In4NAs2Bi (Cm)
functional: r²SCAN
a: 7.236 Å
unit cell dimension b: 4.192 Å
unit cell dimension c: 14.29 Å
ρ_calc: 6.377 g/cm³
average nearest-neighbor distance: 2.508 Å
mean nearest-neighbour (NN) distance of bismuth for a coordination number of 4: 2.880 Å

Ca3Cu2Ga9 (Immm), Si substituting for Ga (6-fold site), 2.78% Si
functional: r²SCAN
a: 4.247 Å
unit cell dimension b: 9.579 Å
unit cell dimension c: 12.46 Å
average bond length at the dopant site (6 nearest neighbors): 2.618 Å
relative change in volume per atom: -0.086 %

GaAl4N5 (Imm2)
functional: HSE06
a: 5.375 Å
unit cell dimension b: 15.53 Å
unit cell dimension c: 3.105 Å
ρ_calc: 3.889 g/cm³
average nearest-neighbor distance: 1.891 Å
mean nearest-neighbour (NN) distance of gallium for a coordination number of 4: 1.944 Å

Ti2CGe (R-3m)
functional: r²SCAN
a: 3.092 Å
unit cell dimension c: 19.46 Å

ZrNiAl (P-62m), Hf_{Zr}, 1 out of 9
functional: r²SCAN
a: 6.872 Å
unit cell dimension c: 3.473 Å
average bond length at the dopant site (11 nearest neighbors): 2.849 Å
relative change in volume per atom: -0.299 %

Ir2Zn2B (P4/mbm)
functional: r²SCAN
a: 5.677 Å
unit cell dimension c: 4.131 Å

Ti3Nb13 (Amm2)
functional: r²SCAN
a: 6.593 Å
unit cell dimension b: 9.289 Å
unit cell dimension c: 9.329 Å

Pt7Ag5 (Cm), Ga substituting for Pt (site 5 of 7), 1 in 21
functional: r²SCAN
a: 9.332 Å
unit cell dimension b: 2.778 Å
unit cell dimension c: 14.96 Å
average bond length at the dopant site (12 nearest neighbors): 2.821 Å
relative change in volume per atom: 0.007 %

wolframite-type ScNbO4, Au_{Sc}, 1 out of 4
functional: HSE06
a: 4.805 Å
unit cell dimension b: 5.721 Å
unit cell dimension c: 5.110 Å
average bond length at the dopant site (6 nearest neighbors): 2.163 Å
relative change in volume per atom: 1.271 %

K2ScBiTe4 (P2/m), Se_{Te} (next to 2 Bi, 3 K and 1 Sc), 1 out of 16
functional: r²SCAN
a: 7.720 Å
unit cell dimension b: 4.416 Å
unit cell dimension c: 8.511 Å
average bond length at the dopant site (6 nearest neighbors): 3.190 Å
relative change in volume per atom: -1.155 %

HfNb2Mo3N6 (P312), Ta_{Nb} (site 2 of 2), 1 out of 6
functional: r²SCAN
a: 5.039 Å
unit cell dimension c: 5.759 Å
average bond length at the dopant site (6 nearest neighbors): 2.196 Å
relative change in volume per atom: -0.011 %

Fe6CoPtNi4 (Cm)
functional: r²SCAN
a: 10.84 Å
unit cell dimension b: 3.645 Å
unit cell dimension c: 7.966 Å